First-principles data

Calculations on a substrate-free HfO2 film with a thickness of 4 cation layers, cut parallel to the (101) plane of the polar Pca21 crystal (bulk polarization along c, pristine surfaces) with HSE06 on r2SCAN+rVV10 geometries (remark: not checked against measurements; the k-mesh can miss a band edge) yield a depth of the bulk conduction band minimum below the vacuum level of the positive polar face of 0.54 eV and a χ (bulk CBM, P⁻ surface) of 1.74 eV. Calculations on a vacuum-separated ZrO2 (100) slab containing 6 cation layers and constructed from the monoclinic structure (space group P21/c) (F substituted for O at 2 F per O, 1 O replaced per 28 Å² on each face) with one-shot HSE06 on r2SCAN+rVV10 orbitals and geometries (remark: not checked against measurements; the k-mesh can miss a band edge) yield a mean electron affinity χ of the two faces, referenced to the bulk conduction band minimum of 4.38 eV. With one-shot HSE06 on r2SCAN+rVV10 orbitals and geometries, we obtain for a free-standing (001) film of 2 cation layers cut from monoclinic (P21/c) Hf0.5Zr0.5O2 (Hf and Zr in alternate planes, with 2 H2O taken up on each face per 27 Å² cell) (remark: not checked against measurements; sensitive to the arrangement of H; the k-mesh can miss a band edge) an EEA from the bulk CB edge on the high-vacuum-level side of the film of 1.67 eV and an electron affinity χ of the lower-E_vac face, referenced to the bulk conduction band minimum of 1.43 eV.